Simulation summary

GaN, Ca incorporated on the Ga sublattice paired with Cd incorporated on the Ga sublattice, charge +1, spin 3/2, about C1 symmetry, nucleus: Ga with 4 N at 1.91 to 1.94 Å, 5.45 Å from the atom with the most spin / DD-PBE0 on HSE06 geometries (remark: a state with opposed spins is lower; the ground state is unsure; the isotropic part lacks core polarization) / ⁶⁹Ga isotropic hyperfine coupling -30.5 MHz / axial hyperfine coupling constant b of ⁶⁹Ga (with A∥ = a + 2b) -0.41 MHz